Calculated properties

Q: What does r2SCAN with semicore states give for an In atom (bonded to 5 O at 2.07 to 2.25 Å) in amorphous InGaZnO_x (In/Ga/Zn molar ratio 2/2/1) (defect-free, melt-quenched sample 1) (remark: such values missed their lab check, which had only other elements; a learned potential made the glass)?
A: The quadrupole coupling C_Q of ¹¹⁵In is 349 MHz.

Q: What does RPBE on r2SCAN geometries give for amorphous W2C with one W atom replaced by Mg (site-averaged) (remark: not checked against measurements; a learned potential made the glass; only 1 site gave a value; sites were chosen for an easy hop of the host's atom)?
A: The barrier to hop into a neighbouring W vacancy is 0.43 eV and the activation energy of the vacancy hop relative to W's own (barrier difference less binding) is -0.04 eV.

Q: What does HSE06 give for a nitrogen dopant on an oxygen site (N_O) in α-quartz silicon dioxide (P3221) (charge +1, spin 1, about C1 symmetry, nucleus: O with 2 Si at 1.58 to 1.63 Å, 2.67 Å from the atom with the most spin) (remark: HSE06, which gave the structure, may spread the hole too far)?
A: The isotropic ¹⁷O hyperfine coupling a is -0.67 MHz, the axial ¹⁷O hyperfine coupling b (A∥ = a + 2b) is -3.49 MHz, the quadrupole coupling eQVzz/h of ¹⁷O is -5.32 MHz, the field-gradient asymmetry η is 0.37, the net spin on the atom (in its Voronoi cell) is 0.041 electrons and the net s spin on the atom (in its PAW sphere) is 0.001 electrons.

Task: estimate the transition-state theory on HSE06-D3(BJ)//r2SCAN+rVV10 result for the reaction Mo(CO)6 → Mo(CO)5* + CO at a full inhibitor layer of butanoic acid (bound by nPrCOOH + NH2* → C4H7O2* + NH3; 4.3 per nm²) on amorphous Si3N4 with 4.3 NH2 and 4.3 NH per nm² (1.16 nm² cell, gas at 10 Pa) (remark: not checked against measurements; its edge-sharing tetrahedra may be unusually reactive; one patch of a glass that a learned potential made; the slab has a lower form; with estimated vibrations).
Answer: log10 of the rate constant of the reaction from the adsorbed state in s⁻¹ (250 °C) -11.9